Simulation summary

compound	symmetry	system	theory	remark	result
alpha-quartz SiO2	-	tin–aluminum complex (Sn(Si)–Al(Si)), charge +1, spin 1, about C1 symmetry, nucleus: Al with 4 O at 1.67 to 1.81 Å, part of the defect, 1.81 Å from the atom with the most spin	HSE06 hybrid DFT	HSE06, which gave the structure, may spread the hole too far; the isotropic part lacks core polarization	principal ²⁷Al hyperfine value (smallest in size) -27.0 MHz; principal ²⁷Al hyperfine value (middle in size) -27.4 MHz; principal ²⁷Al hyperfine value (largest in size) -29.5 MHz
beta-Ga2O3	#12	vacancy–zirconium complex (V(O)–Zr(Ga)), Ga site: 6-fold O coordination, mean distance 2.00 Å, O site: 3-fold Ga coordination, mean distance 1.87 Å, net moment 0 μB (q = +1) and 1 μB (q = 0)	r2SCAN meta-GGA	the pair isn't bound at some charges; one charge would lose its carrier to a band; the host also self-traps holes; from an extrapolated curve; such barriers missed their lab check, and real ones can be far lower	Marcus capture barrier (hole capture at charge 0) 0.74 eV
Nb	#229	Nb-site Sb impurity at the edge dislocation (b = 1/2⟨111⟩), slip vector 1/2⟨111⟩ on (110), line sense along ⟨112⟩, one defect per 8.0 Å of dislocation length	RPBE on PBEsol geometries	the same calculation in r2SCAN missed its lab check in other metals	binding energy to the dislocation (positive if they attract) 0.10 eV
Zr-for-Co substitution at the coincidence-site-lattice interface of CoSi2(111) (Si-terminated) and TaN(0001) (WC-type, Ta-terminated)	-	minimum-energy site, areal solute density 1/0.86 nm⁻², commensurate 7:12 surface cells, θ = 10.9°, ε(TaN) = -2.2%, -2.2%	r2SCAN meta-GGA	an idealized interface, with no sites tried inside the TaN	shortest Zr-Si distance from the solute 2.59 Å; shortest Zr-Ta distance from the solute 2.87 Å; shortest Zr-Co distance from the solute 3.24 Å; Bader charge of the Zr solute 1.36 e; Hirshfeld magnetic moment of the Zr solute 0.00 μB; Voronoi volume of the Zr solute 17.3 Å³